We ran DFT-PBEsol on HfTi2Zn (P4/mmm) and found that its wavenumber of the lowest-lying optical phonon at the Brillouin zone centre (negative if imaginary) is 111.9 cm⁻¹, its phonon-limited basal-plane resistivity at room temperature is 36.34 μΩ-cm, its phonon-limited resistivity along the c axis at room temperature is 82.38 μΩ-cm, its electron-phonon coupling constant λ is 0.622 and its electronic MFP λe (T = 300 K) is 2.324 nm. We ran DFT-HSE06 on double perovskite AlO6Sr2Ta (#225) (+1.2% axial strain in the [001] direction) and found that its wavenumber of the lowest-lying optical phonon at the Brillouin zone centre (negative if imaginary) is 10.86 cm⁻¹. We ran HSEsol on cubic intermetallic CaYCuAl (#216) (lattice parameters set to CaYCuGa values) and found that its wavenumber of the lowest-lying optical phonon at the Brillouin zone centre (negative if imaginary) is 78.20 cm⁻¹. When tetragonal Ge4Hf3Sb4Zr (#107) is calculated with DFT-PBEsol, the wavenumber of the lowest-lying optical phonon at the Brillouin zone centre (negative if imaginary) is 88.18 cm⁻¹. When cubic intermetallic Ti2VW (#225) is calculated with DFT-HSE06, the wavenumber of the lowest-lying optical phonon at the Brillouin zone centre (negative if imaginary) is 152.6 cm⁻¹. We ran DFT-PBEsol on cubic AsRhTe (#198) (lattice parameters set to RhAsSe values) and found that its wavenumber of the lowest-lying optical phonon at the Brillouin zone centre (negative if imaginary) is 106.1 cm⁻¹ and its ne − no is 0.000. When rhombohedral InYTe2 (indium yttrium telluride) (#160) is calculated with DFT-r2SCAN, the wavenumber of the lowest-lying optical phonon at the Brillouin zone centre (negative if imaginary) is 45.05 cm⁻¹. We ran DFT-r2SCAN on tetragonal intermetallic FePtPdNi5 (#123) and found that its wavenumber of the lowest-lying optical phonon at the Brillouin zone centre (negative if imaginary) is 112.6 cm⁻¹. When trigonal Zr2Se (zirconium selenide) (#164) (lattice parameters set to Zr2S values) is calculated with DFT (LDA), the wavenumber of the lowest-lying optical phonon at the Brillouin zone centre (negative if imaginary) is 152.4 cm⁻¹. We ran DFT-HSE06 on orthorhombic Li4PRb2Sb (#25) (lattice parameters set to Cs2Li4PSb values) and found that its wavenumber of the lowest-lying optical phonon at the Brillouin zone centre (negative if imaginary) is 31.03 cm⁻¹. When GaAl2B2Sb5 (R3m) is calculated with DFT-r2SCAN, the wavenumber of the lowest-lying optical phonon at the Brillouin zone centre (negative if imaginary) is 40.02 cm⁻¹. When orthorhombic CdHg4Se3Te2 (#44) is calculated with PET-OMat-S (machine-learned potential), the wavenumber of the lowest-lying optical phonon at the Brillouin zone centre (negative if imaginary) is 18.62 cm⁻¹.